HSE06 on r²SCAN geometries run on amorphous In-Zn mixed oxide with a molar In-to-Zn ratio of 2:1, In atom (bonded to 4 O; 3.05 Å from the defect) at an O vacancy holding two H (charge +2; as one H on metal and a hydroxyl; the missing O was bonded to 4 In; nearest metals In at 1.9 Å, In at 2.0 Å, In at 2.4 Å, In at 2.6 Å and In at 3.3 Å) (remark: such values missed their lab check, which had only other elements; a learned potential made the glass; includes a lasting rearrangement of the glass) finished: ¹¹⁵In quadrupolar coupling constant C_Q = -356 MHz
r²SCAN run on amorphous In-Ga mixed oxide with a molar In-to-Ga ratio of 2:1, In atom (bonded to 6 O; 3.89 Å from the defect) at an O vacancy (charge +2; the missing O was bonded to 2 In and 1 Ga; nearest metals In at 2.2 Å, In at 2.2 Å, Ga at 2.9 Å, In at 3.1 Å and Ga at 3.2 Å) (remark: such values missed their lab check, which had only other elements; a learned potential made the glass) finished: ¹¹⁵In quadrupolar coupling constant C_Q = -393 MHz, η_Q = 0.43
LAK on r²SCAN geometries run on amorphous In-Zn mixed oxide with a molar In-to-Zn ratio of 5:1, In atom (bonded to 6 O; 3.96 Å from the defect) at an O vacancy holding one H (charge -1; as H on metal; the missing O was bonded to 3 In; nearest metals In at 1.7 Å, In at 2.0 Å, In at 2.3 Å, In at 2.9 Å and Zn at 3.4 Å) (remark: such values missed their lab check, which had only other elements; a learned potential made the glass; the structure isn't a minimum in HSE06; it may ionize in a larger cell; metals trap two of the electrons, and in HSE06 such forms are almost never as stable as charge +1) finished: ¹¹⁵In quadrupolar coupling constant C_Q = -227 MHz
r²SCAN run on amorphous In-Ga oxide (In:Ga = 1:1), In atom (bonded to 5 O; 2.71 Å from the defect) at interstitial H (charge -1; as a hydroxyl; nearest metals Ga at 2.5 Å, In at 2.5 Å, In at 2.7 Å, In at 2.7 Å and In at 2.8 Å) (remark: such values missed their lab check, which had only other elements; a learned potential made the glass; it may ionize in a larger cell; metals trap two of the electrons, and in HSE06 such forms are almost never as stable as charge +1; includes a lasting rearrangement of the glass) finished: ¹¹⁵In quadrupolar coupling constant C_Q = 178 MHz, η_Q = 0.24